C13H15N3O2 (#2) by r2SCAN+rVV10 => C44 14.6 GPa, C55 5.4 GPa, C66 2.3 GPa, C14 -2.7 GPa, C15 -0.6 GPa, C16 0.5 GPa
bismuth indium tungsten oxide (BiInWO6) (#163) by DFT (r2SCAN) => C11 262 GPa, C12 136 GPa, C13 96.8 GPa, C33 141 GPa, C44 66.6 GPa, C15 16.7 GPa
intermetallic Ba3Al2Sn3 (#63) by DFT (r2SCAN) => C11 60.0 GPa, C12 20.7 GPa, C13 16.3 GPa, C22 45.2 GPa, C23 12.5 GPa, C33 93.2 GPa
titanium tin oxide (Ti3SnO8) (#71) by DFT (r2SCAN) => C44 43.1 GPa, C55 104 GPa, C66 129 GPa
titanium aluminum nitride (Ti6Al2N) (#139) by DFT (r2SCAN) => C11 244 GPa, C12 61.3 GPa, C13 132 GPa, C33 155 GPa, C44 98.9 GPa, C66 27.4 GPa
Ga2Te5 (digallium pentatelluride) (#36) by r2SCAN+rVV10 => C11 68.8 GPa, C12 16.2 GPa, C13 10.0 GPa, C22 32.6 GPa, C23 8.4 GPa, C33 28.2 GPa
tetragonal germanium phosphide by DFT (r2SCAN) => C11 238 GPa, C12 39.1 GPa, C13 16.7 GPa, C33 165 GPa, C44 31.4 GPa, C66 78.0 GPa
β-mercury peroxide by r2SCAN+rVV10 => C11 244 GPa, C12 75.9 GPa, C13 73.9 GPa, C22 71.2 GPa, C23 28.6 GPa, C33 73.5 GPa
GaSeS (#1) by r2SCAN+rVV10 => C45 -1.7 GPa, C46 -5.1 GPa, C56 -8.6 GPa
intermetallic CaCoGa4 (#51) by DFT (r2SCAN) => C11 143 GPa, C12 63.5 GPa, C13 42.6 GPa, C22 141 GPa, C23 51.8 GPa, C33 125 GPa
lanthanum magnesium germanide (LaMg2Ge2) (#139) by DFT (r2SCAN) => C11 129 GPa, C12 31.8 GPa, C13 38.6 GPa, C33 103 GPa, C44 32.7 GPa, C66 50.0 GPa
vanadium ruthenium boride (V2RuB2) (#65) by DFT (r2SCAN) => C44 226 GPa, C55 245 GPa, C66 218 GPa
intermetallic Sr8Ga2Sn (#12) by DFT (r2SCAN) => C46 -0.2 GPa
TiGe2 (Cmcm) by DFT (r2SCAN) => C11 224 GPa, C12 60.9 GPa, C13 80.4 GPa, C22 171 GPa, C23 65.4 GPa, C33 254 GPa
YRhTeO6 (#163) by DFT (r2SCAN) => C11 300 GPa, C12 148 GPa, C13 114 GPa, C33 185 GPa, C44 85.4 GPa, C15 14.9 GPa
BiCrO4F (C2/m) by DFT (r2SCAN) => C46 -0.7 GPa